First-principles data

When Tl4Sc2InLuSe8 (C2/m) is calculated with vdW-DF-C09 (remark: doubtful: it includes the strain energy of another functional's geometry), the ΔE_mix vs. P2/m LuScTl2Se4 and P2/m InScTl2Se4 is 5.797 meV atom⁻¹.